DFT results

r²SCAN predicts that La2Zn6Ga3 in P-62m has a ρλ product along the least favorable axis of 26.5 ×10⁻¹⁶ Ω m².

r2SCAN+U+rVV10 predicts that Br₈MnPb₃ in C222 has an on-site magnetic moment m_Mn of 4.57 Bohr magnetons.

r2SCAN+U predicts that AmEuO₆TiZr in F4̄3m has a zz component of the Eu electric-field-gradient tensor in its principal axis system of 0.00 ×10²¹ V/m², a zz component of the Am electric-field-gradient tensor in its principal axis system of 0.00 ×10²¹ V/m², a zz component of the Zr electric-field-gradient tensor in its principal axis system of 0.00 ×10²¹ V/m², a zz component of the Ti electric-field-gradient tensor in its principal axis system of 0.00 ×10²¹ V/m², a zz component of the O electric-field-gradient tensor in its principal axis system of -1.05 ×10²¹ V/m² and an O-site field-gradient asymmetry parameter of 0.51.

r²SCAN gives Pd₃Y₄Zn in Pmm2 an unscreened Drude plasma energy of 3.30 eV, a smallest principal Drude plasma energy ħω_p of 2.39 eV, a lowest bulk plasmon energy of 11.96 eV, a −ε′/ε″ (633 nm) of 0.29, a solar absorptance αs (opaque) of 39 % and a VLT (10 nm film) of 34 %.